the aqueous cleavage of the Si-Br bond of Si(SiH3)3-Br (a cluster model of silicon after a halogen's etch) by F⁻ (3 further explicit waters, etchant at 1 mol/L, associative path) was studied in ωB97M-V/C-PCM//B3LYP-D4 (remark: this method missed its lab check; the change with temperature is unreliable; rough, as its top isn't a saddle), where its lg(k/s⁻¹) per bond from Eyring theory at 80 °C and c(etchant) = 1 mol/L equals 4.7.
An O atom (bonded to 2 In, 1 Ga and 1 Zn; 2.72 Å from the defect) at an O vacancy (charge +2; the missing O was bonded to 2 In and 2 Zn; nearest metals In at 2.2 Å, In at 2.4 Å, Zn at 2.7 Å, Zn at 2.9 Å and Zn at 3.1 Å) in amorphous InGaZnO4 (cooled at 270 K/ps) was studied in LAK on r²SCAN geometries (remark: such values missed their lab check; a learned potential made the glass), where its ¹⁷O quadrupolar coupling constant C_Q equals -2.65 MHz.